DFT results

| crystal | functional | remark | fraction of O atoms with coordination number 2 [%] | fraction of O atoms with coordination number 3 [%] | fraction of O atoms with coordination number 4 [%] | fraction of O atoms with coordination number 5 [%] |
|---|---|---|---|---|---|---|
| amorphous Al_1Sn_2Zn_4O_x | DFT-r2SCAN | a learned potential made the glass; not checked against measurements | 1 | 51 | 47 | 1 |
| amorphous In-Ga-Zn oxide (In:Ga:Zn = 1:3:6) | DFT-r2SCAN | a learned potential made the glass | 0 | 45 | 54 | 0 |